First-principles data

With r2SCAN meta-GGA, we obtain for a Ga atom (bonded to 4 O; 2.74 Å from the defect) at interstitial H (charge -1; as a hydroxyl; nearest metals Ga at 2.4 Å, In at 2.6 Å, Ga at 2.7 Å, Ga at 2.9 Å and Ga at 2.9 Å) in amorphous indium-gallium oxide (1:5 In:Ga) (remark: such values missed their lab check; a learned potential made the glass; metals trap two of the electrons, and in HSE06 such forms are almost never as stable as charge +1) a ⁷¹Ga C_Q of -13.8 MHz and a quadrupole asymmetry parameter η of 0.89.
With HSE06 on r2SCAN geometries, we obtain for an O atom (bonded to 3 Ga and 1 Zn at 1.86 to 2.29 Å) in amorphous oxide with a metal composition of In:Ga:Zn = 1:3:6 (pristine, quenched model 5) (remark: such values missed their lab check; a learned potential made the glass) a C_Q(¹⁷O) of 2.91 MHz.
With r2SCAN ΔSCF on r2SCAN+rVV10 geometries, we obtain for an O atom (bonded to Mo) of intact adsorbed MoOCl4 on clean anatase-TiO2(101) slab (coverage 0.86 × 10¹⁴ cm⁻²) (remark: not checked against measurements; partly dissociated, with a bond stretched by over 18%; at best metastable, as a reacted form is lower) an O 1s BE shift (reference: O attached to Mo in MoOCl4 vapor) of -1.94 eV, an O 1s BE shift, initial-state part (reference: O bonded to Mo in gas-phase MoOCl4) of -0.48 eV and a final-state contribution to the O 1s core-level shift relative to O bonded to Mo in gas-phase MoOCl4 of -1.46 eV.
Calculations on the binding of C2H7NO to [Au(C2H8NO)(OH)(H2O)2]³⁺ in water to give [Au(C2H7NO)2(H2O)]³⁺ and 2 H2O (ligand, in any protonation state: ethanolamine) with PBE0-D3(BJ)/SMD//B3LYP-D4 with no outer waters (remark: the same calculation in ωB97M-V/SMD missed its lab check; the method's mean absolute error on like measurements is 10.0 log units; a structure keeps a stray imaginary mode) yield a log₁₀ K_bind (25 °C) of 20.4.
Calculations on a pair made of Ga replacing Zr and an O vacancy defect in m-ZrO2 (minimum-energy configuration at every charge state) with HSE06 hybrid DFT (remark: not checked against measurements) yield a formation enthalpy change ΔHf of the defect (q = -1, EF = E_VBM) at -1.5% hydrostatic volumetric strain of -22 meV, a formation enthalpy change ΔHf of the defect (q = -1, EF = E_VBM) at +1.5% hydrostatic volumetric strain of 23 meV, a ΔE_form (-2% biaxial strain, (001) plane, q = -1, EF at VBM) of -102 meV, a ΔE_form (+2% biaxial strain, (001) plane, q = -1, EF at VBM) of 71 meV, a change in defect formation energy at -1% strain under uniaxial stress along [100], charge state -1, Fermi level at the VBM of 16 meV and a change in defect formation energy at +1% strain under uniaxial stress along [100], charge state -1, Fermi level at the VBM of -21 meV.
Calculations on an O atom (bonded to 1 In, 1 Ga and 1 Zn at 1.83 to 2.10 Å) in amorphous oxide with a metal composition of In:Ga:Zn = 2:1:2 (pristine, quenched model 7) with HSE06 on r2SCAN geometries (remark: such values missed their lab check; a learned potential made the glass) yield a C_Q(¹⁷O) of 5.69 MHz.
With optB86b-vdW on r2SCAN geometries, we obtain for Ge replacing Si in NbSi2 (space group #180) (rich limits from the elemental reference phases or the onset of spontaneous vacancy formation, neglecting secondary compound phases) (remark: not checked against measurements) a solution energy of Ge under Nb-rich conditions, relative to bulk Ge of -0.45 eV and a solution energy of Ge under Si-rich conditions, relative to bulk Ge of 0.35 eV.
With HSE06 hybrid DFT, we obtain for Cd replacing Ge in alpha-quartz GeO2 a nearest-neighbour Cd–O distance, charge state +4 of 2.16 Å, an off-center displacement of Cd (charge state +4) of 2.36 Å, a nearest-neighbour Cd–O distance, charge state +3 of 2.02 Å, an off-center displacement of Cd (charge state +3) of 2.18 Å, a nearest-neighbour Cd–O distance, charge state +2 of 2.00 Å and an off-center displacement of Cd (charge state +2) of 2.04 Å.